hexagonal Fe₆InGaB (P6̄, hexagonal)
functional: DFT (LDA)
energy relative to the composition-weighted average of Fe₆Ga₂B and Fe₆In₂B in their P6̄2m forms: 21.32 meV per atom